Computed values

1. Al3PN2 (space group Cmc21): optB88-vdW electron band mass 0.39 m0
2. TiPbO3 (space group P4mm), at 12 GPa: DFT-PBE (remark: doubtful) electron band mass 0.70 m0
3. half-Heusler TiCoAs (space group F-43m): DFT-PBEsol electron band mass 2.71 m0
4. CuAu-ordered AlGaN2, +2.4% isotropic strain within the (001) plane: PBE+D3(BJ) electron band mass 0.25 m0